Computed values

MgAgSn (F-43m), (110) surface, 9.1 Å film; r2SCAN+SOC; near-Fermi-level density of states (DOS, window half-width ≈ 0.2 eV): 0.563 states/eV per atom
Ta3Au (P4/mmm), (110) surface, 7.1 Å film; r2SCAN+rVV10 (remark: doubtful: it includes the strain energy of another functional's geometry); surface formation energy: 2.6 J m-2
Y6Zn5Al (#65), (0 1 0) slab, 15.0 Å thin film; DFT-r2SCAN; WF: 3.6 eV
Ba4Au2AsP (#10), Cd atom occupying an Au lattice site (site 1 of 2), substituted fraction x = 1/8; PBEsol+D3; computed largest gap near EF: 0.502 eV; computed HOMO-LUMO gap: 0.000 eV